Calculated properties

With PBEsol, we obtain for MoNb2Si6(001) surface (C222, No. 21) (d_slab = 19.6 Å) a density of states within about 0.2 eV of the Fermi energy of 0.504 states/eV per atom.